Ge2Sb4Se3Te5 (space group Cm, #8), 2D slab, 1L; r2SCAN+rVV10 (remark: doubtful); ionisation energy: 5.6 eV
pyrite-type platinum diphosphide(001) (space group Pa-3, #205), 5.7 Å slab; DFT-r2SCAN; ionisation energy: 5.6 eV